Calculated properties

elementary step CH$_{3}$CH$_{2}$I* → CH$_{2}$CH$_{2}$I* + H* on CO-covered Ru(0001) with 9.8 preadsorbed CO per nm², 1.02 nm² cell by RPBE//rev-vdW-DF2 (remark: only an estimate, as no saddle converged; the clean surface's value is doubtful; further bonds break past the saddle) -> transition-state destabilization relative to the clean surface, both energies referenced to the gas (positive = less stable) 2.35 eV